Calculated properties

Cd₂Hg₃S₂Se₃ [Cm]; AK13; CBM effective mass: 0.11 mₑ